DFT results

r2SCAN+rVV10 shifted to the HSE06 gap gives tetragonal Cs2RuBr5Cl in I4mm a long-wavelength refractive index of 2.04, an ion-clamped dielectric constant of 4.16, an index of refraction at 589 nm of 2.21, a Δn(λ → ∞) of 0.036, a birefringence Δn at 589 nm of 0.085 and a direct-transition absorption onset at α = 1 × 10⁴ cm⁻¹ of 2.62 eV.
r2SCAN shifted to the HSE06 gap predicts that monoclinic Na2Si3O7 in P21/c has a long-wavelength refractive index of 1.50, an ion-clamped dielectric constant of 2.25, an index of refraction at 589 nm of 1.51, a Δn(λ → ∞) of 0.012, a birefringence Δn at 589 nm of 0.013 and an Abbe no. of 73.
r2SCAN+U shifted to the HSE06 gap predicts that monoclinic CaMn3O5 in P21/m has a long-wavelength refractive index of 3.71, an ion-clamped dielectric constant of 13.8, an index of refraction at 589 nm of 1.98, a Δn(λ → ∞) of 2.572, a birefringence Δn at 589 nm of 1.396 and a direct-transition absorption onset at α = 1 × 10⁴ cm⁻¹ of 0.63 eV.
r2SCAN+rVV10 shifted to the HSE06 gap predicts that rhombohedral CuScTe2 in R3m has a long-wavelength refractive index of 3.32, an ion-clamped dielectric constant of 11.0, an index of refraction at 589 nm of 4.17, a Δn(λ → ∞) of 0.066, a birefringence Δn at 589 nm of 0.612 and a direct-transition absorption onset at α = 1 × 10⁴ cm⁻¹ of 1.51 eV.
r2SCAN shifted to the HSE06 gap gives monoclinic AgPdF6 in Cc a long-wavelength refractive index of 2.07, an ion-clamped dielectric constant of 4.28, an index of refraction at 589 nm of 2.29, a Δn(λ → ∞) of 0.104, a birefringence Δn at 589 nm of 0.124 and a direct-transition absorption onset at α = 1 × 10⁴ cm⁻¹ of 2.39 eV.
r2SCAN shifted to the HSE06 gap gives Na2PaTaN4 in P2/m a long-wavelength refractive index of 2.62, an ion-clamped dielectric constant of 6.86, an index of refraction at 589 nm of 2.84, a Δn(λ → ∞) of 0.596, a birefringence Δn at 589 nm of 0.744 and a direct-transition absorption onset at α = 1 × 10⁴ cm⁻¹ of 2.75 eV.
r2SCAN+rVV10 shifted to the HSE06 gap gives monoclinic C4H11BBrF4N in P21/m a long-wavelength refractive index of 1.54, an ion-clamped dielectric constant of 2.36, an index of refraction at 589 nm of 1.55, a Δn(λ → ∞) of 0.081, a birefringence Δn at 589 nm of 0.086 and an Abbe no. of 74.
r2SCAN shifted to the HSE06 gap predicts that triclinic SrHf7O15 in P-1 has a long-wavelength refractive index of 2.04, an ion-clamped dielectric constant of 4.17, an index of refraction at 589 nm of 2.07, a Δn(λ → ∞) of 0.029, a birefringence Δn at 589 nm of 0.031 and an Abbe no. of 48.
r2SCAN+rVV10 shifted to the HSE06 gap gives Rb3Ho2YS6 in C2/m a long-wavelength refractive index of 2.14, an ion-clamped dielectric constant of 4.60, an index of refraction at 589 nm of 2.24, a Δn(λ → ∞) of 0.081, a birefringence Δn at 589 nm of 0.102 and an Abbe no. of 16.
r2SCAN+U+rVV10 shifted to the HSE06 gap predicts that Rb2VCl6 in Immm has a long-wavelength refractive index of 1.90, an ion-clamped dielectric constant of 3.60, an index of refraction at 589 nm of 2.00, a Δn(λ → ∞) of 0.054, a birefringence Δn at 589 nm of 0.075 and a direct-transition absorption onset at α = 1 × 10⁴ cm⁻¹ of 2.70 eV.
r2SCAN shifted to the HSE06 gap + SOC predicts that Bi3TeBr7 in P3m1 has a long-wavelength refractive index of 2.61, an ion-clamped dielectric constant of 6.82, an index of refraction at 589 nm of 3.34, a Δn(λ → ∞) of 0.129, a birefringence Δn at 589 nm of 0.613 and a direct-transition absorption onset at α = 1 × 10⁴ cm⁻¹ of 2.15 eV.
r2SCAN shifted to the HSE06 gap predicts that monoclinic NaIr(SO4)2 in C2/m has a long-wavelength refractive index of 1.75, an ion-clamped dielectric constant of 3.07, an index of refraction at 589 nm of 1.78, a Δn(λ → ∞) of 0.027, a birefringence Δn at 589 nm of 0.029 and an Abbe no. of 44.
r2SCAN shifted to the HSE06 gap + SOC predicts that monoclinic CsNa2TlI4 in P2/m has a long-wavelength refractive index of 1.97, an ion-clamped dielectric constant of 3.88, an index of refraction at 589 nm of 2.06, a Δn(λ → ∞) of 0.071, a birefringence Δn at 589 nm of 0.091 and an Abbe no. of 14.
r2SCAN+rVV10 shifted to the HSE06 gap predicts that monoclinic C3H6Cl4CuN2O in P21/c has a long-wavelength refractive index of 1.72, an ion-clamped dielectric constant of 2.98, an index of refraction at 589 nm of 1.76, a Δn(λ → ∞) of 0.163, a birefringence Δn at 589 nm of 0.180 and an Abbe no. of 26.
r2SCAN+rVV10 shifted to the HSE06 gap predicts that RbKNbCl6 in P-31c has a long-wavelength refractive index of 1.72, an ion-clamped dielectric constant of 2.97, an index of refraction at 589 nm of 1.69, a Δn(λ → ∞) of 0.020, a birefringence Δn at 589 nm of 0.078 and a direct-transition absorption onset at α = 1 × 10⁴ cm⁻¹ of 1.74 eV.
r2SCAN shifted to the HSE06 gap gives trigonal Na3BrCl2 in P-3m1 a long-wavelength refractive index of 1.62, an ion-clamped dielectric constant of 2.63, an index of refraction at 589 nm of 1.64, a Δn(λ → ∞) of 0.001, a birefringence Δn at 589 nm of 0.001 and an Abbe no. of 43.
r2SCAN+U shifted to the HSE06 gap predicts that monoclinic FrNiO2 in C2/m has a long-wavelength refractive index of 1.92, an ion-clamped dielectric constant of 3.67, an index of refraction at 589 nm of 2.03, a Δn(λ → ∞) of 0.505, a birefringence Δn at 589 nm of 0.689 and an Abbe no. of 8.3.
r2SCAN+U shifted to the HSE06 gap gives monoclinic Rb3CeAc2O6 in C2/m a long-wavelength refractive index of 1.83, an ion-clamped dielectric constant of 3.35, an index of refraction at 589 nm of 1.87, a Δn(λ → ∞) of 0.065, a birefringence Δn at 589 nm of 0.067 and a direct-transition absorption onset at α = 1 × 10⁴ cm⁻¹ of 3.33 eV.
r2SCAN+U shifted to the HSE06 gap gives triclinic Ba2Fe(BO3)2 in P-1 a long-wavelength refractive index of 1.84, an ion-clamped dielectric constant of 3.37, an index of refraction at 589 nm of 1.86, a Δn(λ → ∞) of 0.081, a birefringence Δn at 589 nm of 0.086 and an Abbe no. of 49.
r2SCAN+rVV10 shifted to the HSE06 gap predicts that monoclinic C6H11N9O10 in P21 has a long-wavelength refractive index of 1.71, an ion-clamped dielectric constant of 2.94, an index of refraction at 589 nm of 1.76, a Δn(λ → ∞) of 0.057, a birefringence Δn at 589 nm of 0.095 and an Abbe no. of 19.
r2SCAN+rVV10 shifted to the HSE06 gap gives monoclinic C7H5BrN2 in P21/c a long-wavelength refractive index of 1.89, an ion-clamped dielectric constant of 3.57, an index of refraction at 589 nm of 1.96, a Δn(λ → ∞) of 0.538, a birefringence Δn at 589 nm of 0.629 and an Abbe no. of 17.
r2SCAN+rVV10 shifted to the HSE06 gap gives RbKZrBr6 in P-31c a long-wavelength refractive index of 1.79, an ion-clamped dielectric constant of 3.19, an index of refraction at 589 nm of 1.85, a Δn(λ → ∞) of 0.002, a birefringence Δn at 589 nm of 0.008 and an Abbe no. of 17.
r2SCAN+rVV10 shifted to the HSE06 gap gives monoclinic C12H16N3O2 in C2/c a long-wavelength refractive index of 1.76, an ion-clamped dielectric constant of 3.09, an index of refraction at 589 nm of 1.82, a Δn(λ → ∞) of 0.391, a birefringence Δn at 589 nm of 0.504 and an Abbe no. of 11.
r2SCAN+U shifted to the HSE06 gap predicts that monoclinic La2NiScO6 in P21/c has a long-wavelength refractive index of 2.23, an ion-clamped dielectric constant of 4.96, an index of refraction at 589 nm of 2.34, a Δn(λ → ∞) of 0.223, a birefringence Δn at 589 nm of 0.318 and a direct-transition absorption onset at α = 1 × 10⁴ cm⁻¹ of 2.68 eV.